Computed values

Hf2CrSi2 [P4/mbm], Cu on the Cr site, on 1 of 6 sublattice sites; HSE06 hybrid DFT; DOS near EF (about ±0.4 eV): 0.293 states/eV per atom